DFT results

Within PBE0-D3(BJ)//ωB97X-D3(BJ), the gas-phase dissociative ionization e⁻ + MoCl4(NMe2) → MoCl4 + NMe2⁺ + 2 e⁻ (remark: not checked against measurements; a ground state's spin is unsure; the ion is taken intact, though it has a lower isomer) is found to have a thermochemical threshold energy at 0 K of 10.40 eV.

Within r2SCAN on r2SCAN+rVV10 geometries, a C atom (bonded to 2 H, N and C; one of 2 alike) of gaseous bis(1-dimethylamino-2-propoxo)nickel (Ni(dmap)2) (molecule in isolation) is found to have a Bader charge of C (ground state) of 0.28 e and a Bader charge of C (with the core hole, counting its charge) of -0.76 e.

Within r2SCAN+rVV10//rev-vdW-DF2, CH3NCH2* → CH3NCH* + H* on Mo(321) (remark: the same calculation in rev-vdW-DF2 missed its lab check) is found to have an activation barrier from the adsorbed reactant of 0.52 eV and an energy of the transition state relative to the gas-phase reactant of -2.42 eV.

Within DFT-PBEsol, a vacancy on the Ti sublattice (V_Ti) in Al2Ti (Cmmm) (cell chosen so that a < b) (remark: the same calculation in r2SCAN missed its lab check on diffusion in compounds) is found to have an effective formation energy (stoichiometric crystal at 300 °C) of 1.42 eV.

Within HSE06 + one-dimensional multiphonon theory, a vacancy on the O sublattice (V_O) in indium gallium zinc oxide (P2/m) (cations ordered, O site, first shell of 3 In + 1 Zn with mean distance 2.12 Å, m_tot = 0 μB at q = +2 and 1 μB at q = +1, metastable (not lowest-energy) state at q = +2) (remark: one charge is never the lowest (negative U); from an extrapolated curve; near or past the s-wave limit, so it only shows fast capture; such values missed their lab check badly, and real capture can be far faster) is found to have a direct multiphonon capture cross-section at 300 K (electron capture at charge +2) of 6.5e-13 cm², a direct multiphonon capture cross-section at 150 K (electron capture at charge +2) of 3.9e-13 cm², a direct multiphonon capture cross-section at 450 K (electron capture at charge +2) of 7.2e-13 cm², a direct multiphonon capture coefficient at 300 K (electron capture at charge +2) of 1.5e-05 cm³/s and an activation energy of the capture cross-section near 300 K (electron capture at charge +2) of 0.01 eV.

Within r2SCAN on HSE06 geometries, Mg incorporated on the Si sublattice (Mg_Si) in alpha-quartz silicon dioxide (charge -1, spin 1/2, about C1 symmetry, nucleus: Mg with 4 O at 1.84 to 2.01 Å, part of the defect, 2.01 Å from the atom with the most spin) (remark: HSE06, which gave the structure, may spread the hole too far) is found to have a quadrupole coupling eQVzz/h of ²⁵Mg of 17.0 MHz and a net spin on the atom (in its Voronoi cell) of -0.008 electrons.

the tetragonal (P42/nmc) phase of HfO2 doped with Ca on 6.25% of cation sites, with 3.12% of the O sites vacant for charge compensation (zero stress, one Hf30Ca2O62 special quasirandom structure (SQS)) was studied in r2SCAN+rVV10 (remark: not checked against measurements; the tetragonal cell is distorted, and is tetragonal only on average), where its mean optical permittivity equals 4.63.

Within ωB97M-V//ωB97X-D3(BJ), the gas-phase dissociative electron attachment e⁻ + TaClBr2 → TaClBr + Br⁻ (remark: not checked against measurements; a ground state's spin is unsure) is found to have a thermochemical threshold energy at 0 K of 0.82 eV.

Within scalar-relativistic r2SCAN, the Nb + In system (two neutral atoms in free space) (spin treatment: unrestricted, state: lowest found) is found to have an expectation value of S² (0.35 Å apart) of 6.01, an expectation value of S² (0.4 Å apart) of 1.00, an expectation value of S² (0.45 Å apart) of 1.46, an expectation value of S² (0.5 Å apart) of 12.02, an expectation value of S² (0.6 Å apart) of 2.04 and an expectation value of S² (0.7 Å apart) of 2.02.

The 36 In atoms in amorphous In-Ga oxide (In:Ga = 1:1) (defect-free, quenched sample 2) was studied in r2SCAN with semicore states (remark: such values missed their lab check, which had only other elements; a learned potential made the glass), where its mean size of the quadrupole coupling C_Q of ¹¹⁵In (over all) equals 235 MHz, its mean size of the quadrupole coupling C_Q of ¹¹⁵In (over the 13 bonded to 5 O) equals 238 MHz and its mean size of the quadrupole coupling C_Q of ¹¹⁵In (over the 23 bonded to 6 O) equals 234 MHz.

Within PBEsol on HSE06 geometries, W in an interstitial position (W_i) in α-aluminium oxide (R-3c) (charge +1, spin 1/2, about Ci symmetry, nucleus: Al with 6 O at 1.83 to 2.01 Å, 2.86 Å from the atom with the most spin, mean of 2 alike) (remark: the isotropic part lacks core polarization) is found to have an isotropic ²⁷Al hyperfine coupling a of 12.1 MHz and an axial ²⁷Al hyperfine coupling b (A∥ = a + 2b) of 0.58 MHz.

the reaction Rh(C2H4)2(Cp)* → Rh(cyclo[CCHCHCHCH])(C2H4)2* + H* on Rh(111) precovered with 5.7 NH per nm² (in-plane cell area 1.57 nm²) was studied in harmonic transition-state theory on rev-vdW-DF2 (remark: this method missed its lab check on clean surfaces' barriers; any barrier to entering the layer is left out; may be too fast, as any rise to the separated fragments isn't counted), where its log10 of the reaction probability per collision from the gas (300 °C, if the layer doesn't block it) equals -3.5.

a layer of Cl(ads) on Si-terminated hex-MoSi2(10-11) (in-plane cell area 1.07 nm²) was studied in optB88-vdW//rev-vdW-DF2 (remark: not checked against measurements; the surface itself rearranges; at best metastable in rev-vdW-DF2; may be far too high, as forms that rebuild the surface were set aside), where its mean formation energy per adsorbate (13.1 per nm², against Cl2(g)) equals -1.48 eV.

Within harmonic transition-state theory on rev-vdW-DF2, Co(CH2CHCH2)(CO)* → Co(CO)* + CH2CHCH2* on Al/Co-terminated CoAl(110) (remark: this method missed its lab check on barriers; a structure isn't fully relaxed) is found to have a log10 of the forward rate constant in s⁻¹ (200 °C) of 5.0, a log10 of the forward rate constant in s⁻¹ (300 °C) of 6.6, a log10 of the forward rate constant in s⁻¹ (400 °C) of 7.7 and a log10 of the backward rate constant in s⁻¹ (300 °C, per site at unit coverages) of 7.0.

gaseous cyclopentanone was studied in r2SCAN-D4//ωB97X-D3(BJ) (remark: this method's mean absolute error is over its lab check's limit), where its vertical ionization energy equals 8.99 eV.

Anti-site disordering in zirconium trialuminide (I4/mmm) (D0_23 structure, long-range order parameter S = 0.90 (1 = ordered, 0 = random), static lattice, orientationally averaged) was studied in PBEsol + Kubo-Greenwood (remark: not checked against measurements), where its residual resistivity equals 120 μΩ cm.